Computed values

When a complex of nitrogen on a lattice site and sulfur on a lattice site in Si (charge +1) is calculated with r²SCAN (remark: such values missed their lab check; one k-point can split like atoms by about 0.3 eV; the frozen core may make Si's shifts 10 to 20% too large), the initial-state Si 2p BE shift vs. the perfect crystal (avg. of 3 atoms, 2.6 Å from defect center) is 1.07 eV, the initial-state Si 2p BE shift vs. the perfect crystal (avg. of 3 atoms, 3.2 Å from defect center) is 1.12 eV, the initial-state Si 2p BE shift vs. the perfect crystal (avg. of 5 atoms, 3.8 Å from defect center) is 0.37 eV, the initial-state Si 2p BE shift vs. the perfect crystal (avg. of 2 atoms, 4.0 Å from defect center) is 0.38 eV and the initial-state Si 2p BE shift vs. the perfect crystal (avg. of 3 atoms, 4.7 Å from defect center) is 0.06 eV.